Simulation summary

| Crystal | System | Theory | Remark | Result |
|---|---|---|---|---|
| [Au(H2O)2]⁺(aq) + C2H7NO(aq) ⇌ [Au(C2H7NO)(H2O)]⁺(aq) + H2O | ligand, in any protonation state: ethanolamine | DLPNO-CCSD(T)/CBS//B3LYP-D4 plus ωB97M-V/SMD solvation with no outer waters | the same calculation in ωB97M-V/SMD missed its lab check; the method's mean absolute error on like measurements is 9.5 log units | common logarithm of the equilibrium binding constant at 25 °C 15.7 |
| the aqueous equilibrium [Ag(H2O)5]⁺ + CN⁻ ⇌ [Ag(CN)(H2O)2] + 3 H2O | ligand, in any protonation state: cyanide | PBE0-D3(BJ)/SMD//B3LYP-D4 with no outer waters | the same calculation in ωB97M-V/SMD missed its lab check; the method's mean absolute error on like measurements is 8.8 log units; a structure keeps a stray imaginary mode | common logarithm of the equilibrium binding constant at 25 °C 21.1 |
| aqueous equilibrium [Ru(H2O)6]³⁺ + C6H5O7³⁻ ⇌ [Ru(C6H5O7)(H2O)3] + 3 H2O | ligand, in any protonation state: citrate | ωB97M-V/SMD//B3LYP-D4 with no outer waters | this method missed its lab check; the method's mean absolute error on like measurements is 8.1 log units | common logarithm of the equilibrium binding constant at 25 °C 42.3; ΔrG⦵(25 °C) -241.2 kJ/mol |
| reaction of [Ni(H2O)6]²⁺ with C7H6N2 in water to give [Ni(C7H6N2)(H2O)5]²⁺ and H2O | ligand, in any protonation state: benzimidazole | PBE0-D3(BJ)/SMD//B3LYP-D4 with 12 explicit outer waters | the same calculation in ωB97M-V/SMD missed its lab check; the method's mean absolute error on like measurements is 2.2 log units | common logarithm of the equilibrium binding constant at 25 °C 4.4 |
| reaction [Cu(CH2N5)(H2O)] + CH2N5⁻ ⇌ [Cu(CH2N5)2]⁻ + H2O in aqueous solution | ligand, in any protonation state: 5-aminotetrazolate | DLPNO-CCSD(T)/CBS//B3LYP-D4 plus ωB97M-V/SMD solvation with no outer waters | the same calculation in ωB97M-V/SMD missed its lab check; the method's mean absolute error on like measurements is 9.5 log units | common logarithm of the equilibrium binding constant at 25 °C 8.1 |
| aqueous-phase ligand exchange equilibrium [In(C3H4N2)(H2O)5]³⁺ + C3H4N2 ⇄ [In(C3H4N2)2(H2O)4]³⁺ + H2O | ligand, in any protonation state: pyrazole | PBE0-D3(BJ)/SMD//B3LYP-D4 with no outer waters | the same calculation in ωB97M-V/SMD missed its lab check; the method's mean absolute error on like measurements is 8.8 log units; a structure keeps a stray imaginary mode | common logarithm of the equilibrium binding constant at 25 °C 3.6 |
| binding of H2PO4⁻ to [Ni(H2PO4)(H2O)5]⁺ in water to form [Ni(H2PO4)2(H2O)4] and H2O | ligand, in any protonation state: phosphate | r²SCAN-D4/SMD//B3LYP-D4 with 12 explicit outer waters | the same calculation in ωB97M-V/SMD missed its lab check; the method's mean absolute error on like measurements is 1.9 log units | common logarithm of the equilibrium binding constant at 25 °C -1.3 |
| [Ga(C6H4O2)(H2O)4]⁺(aq) + C6H4O2²⁻(aq) ⇌ [Ga(C6H4O2)2(H2O)]⁻(aq) + 3 H2O | ligand, in any protonation state: catecholate | ωB97M-V/C-PCM//B3LYP-D4 with no outer waters | the same calculation in ωB97M-V/SMD missed its lab check | common logarithm of the equilibrium binding constant at 25 °C 46.3 |
| formation of the neutral complex [Zn(C2H2O2S)(H2O)4] from [Zn(H2O)6]²⁺ and C2H2O2S²⁻ with release of 2 H2O in aqueous solution | ligand, in any protonation state: thioglycolate | PBE0-D3(BJ)/SMD//B3LYP-D4 with no outer waters | the same calculation in ωB97M-V/SMD missed its lab check; the method's mean absolute error on like measurements is 8.8 log units | common logarithm of the equilibrium binding constant at 25 °C 23.8 |
| stepwise complex formation [SbF4(H2O)]⁻ + F⁻ ⇌ [SbF5]²⁻ + H2O in water | - | r²SCAN-D4/SMD//B3LYP-D4 with 12 explicit outer waters | the same calculation in ωB97M-V/SMD missed its lab check; the method's mean absolute error on like measurements is 1.9 log units | common logarithm of the equilibrium binding constant at 25 °C -4.0 |
| [Fe(H2O)6]²⁺ + C3H3N2⁻ = [Fe(C3H4N2)(OH)(H2O)4]⁺ + H2O (aqueous) | ligand, in any protonation state: imidazole | ωB97M-V/C-PCM//B3LYP-D4 with no outer waters | the same calculation in ωB97M-V/SMD missed its lab check | common logarithm of the equilibrium binding constant at 25 °C 15.4 |
| the aqueous equilibrium [Co(C2H3N3)(H2O)5]²⁺ + C2H3N3 ⇌ [Co(C2H3N3)2(H2O)4]²⁺ + H2O | ligand, in any protonation state: 1,2,4-triazole | r²SCAN-D4/SMD//B3LYP-D4 with 12 explicit outer waters | the same calculation in ωB97M-V/SMD missed its lab check; the method's mean absolute error on like measurements is 1.9 log units | common logarithm of the equilibrium binding constant at 25 °C 3.6 |